When the (010) surface of Pd6ZnIn5 (C2/m) (13.7 Å film) is calculated with BEEF-vdW, the workfunction is 4.63 eV.

When the (101) Ba5 Mg1 Sr4 surface (P4/mmm, tetragonal) (d_slab = 8.6 Å) is calculated with DFT-PBEsol, the workfunction is 2.47 eV.

When the (110) Co1 Ga1 Ru1 V1 surface (F-43m, cubic) (d_slab = 8.2 Å) is calculated with DFT (LDA), the workfunction is 4.93 eV.

When a nanosheet of Mo2 Nb1 S2 Se4 (Cm, monoclinic) (1 layer thick) is calculated with DFT-r2SCAN, the workfunction is 5.65 eV.

When the (001) surface of ScZrBi (P4/nmm) (7.9 Å film) is calculated with SCAN+rVV10, the workfunction is 2.98 eV.

When a slab cut parallel to the (101) plane of Cu1 In1 Sn1 (approx. thickness: 11 Å, orientation: {111} (parent cubic basis), substitution: Au for outermost In) is calculated with DFT-PBEsol, the workfunction is 4.53 eV.

When a nanosheet of Nb1 S3 Se1 W1 (Pm, monoclinic) (2 ML) is calculated with r2SCAN+rVV10 (remark: doubtful), the workfunction is 5.79 eV.

When the (11-20) Bi1 P1 Sc2 surface (R3m, rhombohedral) (d_slab = 5.6 Å) is calculated with MS0, the workfunction is 3.92 eV.